First-principles data

nitrogen vacancy near the interface of silicon (001) with Si2N2O (0.4 Å into the Si from interface 2, at a site bonded to 3 Si) was studied in DFT-r2SCAN (remark: one site in one model; shallow levels aren't counted), where its single stable charge state over the full range of EF in the Si gap equals 1 e.

a regular Si-Si bond near the interface of SiO2 on Si(001) under 1.5% biaxial tension (1.6 Å into the Si from interface 1, at a site bonded to 1 O + 3 Si) was studied in DFT-r2SCAN (remark: one site in one model; shallow levels aren't counted), where its single stable charge state over the full range of EF in the Si gap equals 0.00 e.

Within HISS, a Si dangling bond (backed by two Si and one O) with added SH near the interface of HfO2/SiO2 on Si(001) (0.6 Å into the Si from interface 1, the upper (001) face of Si against SiO2) (remark: one site in one model; shallow levels aren't counted; a lower structure may be missing) is found to have a single stable charge state over the full range of EF in the Si gap of 0.00 e.

Within DFT-HSE06, regular bond between two silicon atoms near the Si(001)/Si4O5N2 interface (1.0 Å into the Si from interface 1, at a site bonded to 1 O + 3 Si) (remark: one site in one model; shallow levels aren't counted) is found to have a single stable charge state over the full range of EF in the Si gap of 0.00 e.

Within DFT-HSE06, an O vacancy near the interface in Hf0.5Zr0.5O2/SiO2/Si(001) (1.8 Å into the amorphous Hf0.5Zr0.5O2 from interface 3, the second interface of SiO2 with Hf0.5Zr0.5O2, at a site bonded to 1 Hf + 1 Si) (remark: one site in one model; shallow levels aren't counted) is found to have a single stable charge state over the full range of EF in the Si gap of 0.00 e.

Within TASK, an N vacancy with added F near the interface of Si3N4 on Si(001) (0.1 Å into the Si from interface 1) (remark: one site in one model; shallow levels aren't counted) is found to have a single stable charge state over the full range of EF in the Si gap of 0.00 e.

Within DFT-r2SCAN, a Si dangling bond (backed by three Si) with P in place of the Si near the interface of Al2O3 on Si(001) (0.9 Å into the Si from interface 1, the upper (001) face of Si against Al2O3) (remark: one site in one model; shallow levels aren't counted) is found to have a single stable charge state over the full range of EF in the Si gap of 0.00 e.

Within HISS, a Si dangling bond (backed by three Si) with P in place of the Si near the interface of HfO2 on Si(001) (0.7 Å into the Si from interface 2, the lower (001) face of Si against HfO2) (remark: one site in one model; shallow levels aren't counted) is found to have a single stable charge state over the full range of EF in the Si gap of 0.00 e.